At the r2SCAN meta-GGA level, the 36 In atoms in amorphous In-Ga mixed oxide with a molar In-to-Ga ratio of 1:1 (defect-free, quenched sample 6) (remark: not checked against measurements; a learned potential made the glass) shows an average initial-state chemical shift in In 1s binding energy for the 19 sites that are 5-fold coordinated by oxygen, referenced to the mean over all indium sites of 0.03 eV and an average initial-state chemical shift in In 1s binding energy for the 15 sites that are 6-fold coordinated by oxygen, referenced to the mean over all indium sites of -0.08 eV.
At the r2SCAN meta-GGA level, the 72 In atoms in amorphous In2O3 (defect-free, quenched sample 6) (remark: not checked against measurements; a learned potential made the glass) shows an average initial-state chemical shift in In 1s binding energy for the 3 sites that are 4-fold coordinated by oxygen, referenced to the mean over all indium sites of 0.25 eV, an average initial-state chemical shift in In 1s binding energy for the 25 sites that are 5-fold coordinated by oxygen, referenced to the mean over all indium sites of 0.16 eV and an average initial-state chemical shift in In 1s binding energy for the 43 sites that are 6-fold coordinated by oxygen, referenced to the mean over all indium sites of -0.11 eV.